Within r2SCAN, BaCa3 (P4/mmm) is found to have a D_calc of 2.21 g cm⁻³, a cohesion energy of 2.04 eV/atom and an electronic DOS g(E_F) of 1.58 per eV per atom.